| Crystal | Symmetry | Case | measured | Method | Remark | Result |
|---|---|---|---|---|---|---|
| AlGa3N2P2 | P1 | - | - | DFT-r2SCAN | - | cell parameter a 3.498 Å; lattice constant b 6.103 Å; lattice parameter c 12.00 Å |
| NbBa2Li3N4 | C2/c | - | - | DFT-HSE06 | - | average distance from Nb to its 4 nearest neighbors 1.943 Å |
| Zr8Sc | - | film with its surfaces parallel to the (001) planes, about 9 Å thick | - | DFT-r2SCAN | - | vacuum work function 3.73 eV |
| RhTeBr | C2/m | 2D form, 3 layers | - | HISS+SOC | - | CBM effective mass 0.36 m₀ |
| Nb2IrAl3 | P63/mmc | (10-10) surface, 13.4 Å film | - | DFT-PBEsol | - | computed energy gap 0.00 eV |
| Sc6YSe8 | I4/mmm | chlorine substitutional on selenium (6-fold site), 1 in 16 | - | DFT-r2SCAN | - | cell parameter a 7.742 Å; lattice parameter c 10.96 Å; average distance from the dopant site to its 6 nearest neighbors 2.916 Å; relative change in volume per atom 0.455 % |
| Ga4Ni3CoIr4Fe2Hf2 | Fmm2 | - | - | MACE-MPA-0 (machine-learned potential) | - | K0 195 GPa |
| CrNb2Ba3O9 | P-3m1 | - | - | r²SCAN+rVV10 | - | formation energy from the elements -3.15 eV atom⁻¹ |
| Y3NiGa3Sn2 | P-62m | - | - | DFT-HSE06 | - | D(E) averaged from about 0.2 eV below to about 0.2 eV above EF 0.388 states/eV per atom |
| Ba2F2BrI | P4mm | neutral F interstitial, 24-atom cell | - | MS1 | doubtful | net spin magnetic moment per cell 0.333 μ_B; largest local magnetic moment (spin contribution) 0.099 μ_B |
| InPt2Ba | P63/mmc | - | - | DFT-r2SCAN | - | cell parameter a 4.656 Å; lattice parameter c 11.07 Å; crystallographic density Dx 10.26 g/cc; mean NN distance 2.851 Å; shortest interatomic contact 2.727 Å |
| NbTi3Ge5Si3 | P2 | bismuth substitutional on germanium (next to 4 Ge, 1 Nb, 5 Si and 4 Ti), 1 in 15 | - | DFT-r2SCAN | - | D(E) averaged from about 0.4 eV below to about 0.4 eV above EF 0.313 states/eV per atom |
| HfFe2Ni3 | Imm2 | - | - | DFT-PBEsol | - | cell volume per atom 12.2 Å3/atom |
| Ga4Y3La | P4/mmm | - | - | MS-PBEl | - | D(E) averaged from about 0.4 eV below to about 0.4 eV above EF 0.508 states/eV per atom |
| MoTa | I4/mmm | (110)-oriented surface, 14.4 Å film | - | BEEF-vdW | doubtful: it includes the strain energy of another functional's geometry | surface energy per unit area 3.37 J/m^2 |
| SrTeO3 | P21/c | bismuth substitutional on tellurium, 1 in 8 | - | DFT-HSE06 | - | ΔE_sub 2.12 eV |
| SnYBa2O6 | Fm-3m | - | - | DFT-r2SCAN | - | D(E) averaged from about 0.4 eV below to about 0.4 eV above EF 0.775 states/eV per atom |
| beta-ZrSi | Cmcm | - | ZrSi (phase not stated): band gap 0 eV (metallic, no gap) | HISS | - | computed energy gap 0.00 eV |
| SnAlV6 | Pm-3 | - | - | HSEsol | - | D(E) averaged from about 0.4 eV below to about 0.4 eV above EF 1.075 states/eV per atom |
| In2CuSe3Cl | Cm | (010)-oriented surface, 6.1 Å film | - | DFT-HSE06 | - | VBM depth below vacuum 6.10 eV |
| Sc2SiS | R-3m | - | - | DFT-r2SCAN | - | formation energy from the elements -1.45 eV atom⁻¹ |
| CdMgTe2 | R3m | (11-20)-oriented surface, 4.6 Å film | - | DFT (LDA) | doubtful: it includes the strain energy of another functional's geometry | surface energy per unit area 0.37 J/m^2 |
| SnIn2Ag8 | C2/m | (100)-oriented surface, 14.3 Å film | - | DFT-PBEsol | - | surface energy per unit area 0.99 J/m^2 |
| Cu2GeS2Te | Imm2 | - | - | DFT-r2SCAN | - | CBM effective mass 0.26 m₀ |